First-principles data

Formula & Case & Functional & Remark & Frozen-atom removal energy (to take neutral Cl far away with every atom frozen) [eV] \\
\hline
Cl-modified Ru(0001) (11.9 Cl nm⁻² added to the bare surface) & recoil ejection of Cl from the surface, 0.76 nm² slab at 0 K, outermost Cl launched along the outward normal, 1 bond to substrate Ru & r2SCAN+rVV10 on r2SCAN geometries & the same calculation in r2SCAN missed its lab check on differences between elements' cohesive energies & 3.11 \\